crystal & space group & case & method & remark & result \\
\hline
Sc-Co-Ni compound Sc2Co3Ni5 & R3m & - & r²SCAN & - & ΔE_f -0.24 eV atom⁻¹ \\
Mn-Ir-Al compound Mn4IrAl & Amm2 & - & r²SCAN, by a search for non-collinear orders & - & net magnetic moment (non-collinear calculation) 2.26 μB per formula unit \\
zirconium tantalum germanide ZrTa2Ge3 & P-6m2 & - & r²SCAN & the magnetic order is undecided & site magnetic moment (max.) 0.39 Bohr magnetons; saturation magnetic polarisation J_s 0.12 T; absolute spin polarisation at the Fermi level 31 %; energy gain of the FM state over the most stable alternative spin configuration 0.0 meV per magnetic atom \\
barium gold gallium selenide BaAuGaSe3 & P4/mcc & - & r²SCAN & - & volume 27.4 Å3/atom \\
LiMnF4 & I41md & - & r²SCAN+U & - & energy of the lowest non-altermagnetic order relative to the lowest altermagnetic order -7.2 meV per magnetic atom \\
Ni2O(OH)2 & R-3m & - & HSE06+D3 & - & calculated direct band gap 4.89 eV; mass density 5.07 g/cm3; energy relative to competing phases 27 meV atom⁻¹ \\
MnPd4H & Amm2 & - & r²SCAN & - & total magnetic moment per atom 0.82 μB per atom \\
CoIr2S5 & P21/m & - & r²SCAN+rVV10 & - & mass density 7.40 g/cm3; energy relative to competing phases 26 meV atom⁻¹; cohesive energy E_c 4.96 eV atom⁻¹ \\
La3Sm2ErTh5O17 & R3m & - & r²SCAN0 & - & ΔE_f -3.84 eV atom⁻¹ \\
tungsten ruthenium silicide WRuSi & Pnma & (012) facet & r²SCAN & - & E_vac − E_F 4.58 eV \\
manganese tin sulfide MnSnS2 & Pnma & - & r²SCAN+rVV10 & - & mass density 4.25 g/cm3; energy relative to competing phases 35 meV atom⁻¹; cohesive energy E_c 4.05 eV atom⁻¹ \\
NaLiTi2H2F12 & C2/c & - & GW (G₀W₀@r²SCAN) & - & calculated E_gap 9.26 eV \\
scandium titanium silicide Sc2TiSi & P42/n & - & r²SCAN & - & energy relative to competing phases 67 meV atom⁻¹; cohesive energy E_c 4.84 eV atom⁻¹; DOS at E_F 0.85 per eV per atom \\
Co3O2(TeO3) & P-1 & - & r²SCAN+U+rVV10 & - & volume 11.6 Å3/atom \\
Co-Ni compound Co2Ni3 & I4/mmm & - & r²SCAN & - & ΔE_f -0.01 eV atom⁻¹ \\
gallium molybdenum telluride GaMoTe2 & Cmmm & - & r²SCAN+rVV10 & - & volume 26.6 Å3/atom \\
cobalt indium aluminum oxide Co2InAlO6 & R3 & without spin polarization & r²SCAN+U & - & calculated direct band gap 2.88 eV \\
wurtzite-derived Mg2SbN3 & - & (100) facet & r²SCAN+rVV10 & - & ionization potential 5.07 eV \\
Ni-Pt compound Ni2Pt3 & Cmmm & - & r²SCAN & - & ΔE_f -0.10 eV atom⁻¹ \\
Ti-Mo-In compound TiMo2In & P4/nmm & - & r²SCAN & - & ΔE_f -0.07 eV atom⁻¹ \\
sodium iridium oxide Na4IrO4 & I4/m & - & r²SCAN & - & modulus of rigidity 29 GPa; elastic modulus 73 GPa \\
silver copper oxide Ag4Cu5O10 & P-1 & - & SCAN & - & total magnetic moment per atom 0.00 μB per atom \\
Heusler Ru2VSi & - & double counting: fixed, bands: pbesol, kelvin: 300 & PBEsol+DMFT at 300 K with a fixed double counting & - & relative DMFT spectral weight of the magnetic ions at the poorer gap edge (taken as 0 for no gap or a gap set by a wide band) 0.00 % \\
Ag-Pd-Al compound Ag2PdAl & Pmma & - & r²SCAN & - & calculated E_gap 0.00 eV \\